Mo(110)-(2×1)-O (θ = 1/2, 3-fold hollow sites), Al atom (in C4H10Al; bonded to 2 C, and to 2 O of the surface) of reacted AlEt3 (split into C4H10Al (on O) and C2H5 (on Mo)), adsorbed at a surface density of 0.89 × 10¹⁴ per cm²
functional: r2SCAN+rVV10
remark: other products may be lower
bond length Al-C: 1.97 Å
bond length Al-O (to the surface): 1.87 Å
height above the adsorbate-free surface's top heavy atom: 1.5 Å

amorphous InGaZnO4 with 6.9 OH groups/nm², Al atom (in CH3Al; bonded to C, and to 3 O of the surface) of the adsorbed product of the step O-H* + O-AlMe2* → (O)2AlMe* + CH4 (earlier: AlMe3 monomer binds at O-H and loses Me as CH4), adsorbed at a surface density of 0.86 × 10¹⁴ per cm²
functional: r2SCAN+rVV10
remark: one small patch, and a learned potential made the glass; the surface is metastable, as it has a lower form; the product may have lower forms
bond length Al-C: 1.94 Å
shortest bond length Al-O (to the surface): 1.80 Å
longest bond length Al-O (to the surface): 1.83 Å
height above the adsorbate-free surface's top heavy atom: -0.7 Å